Calculated properties

Ru$_2$Rh (space group Cmcm, No. 63), -3% biaxial strain in the (100) plane, other dimensions held by WC -> density of states within about 0.2 eV of the Fermi level 0.768 states/eV per atom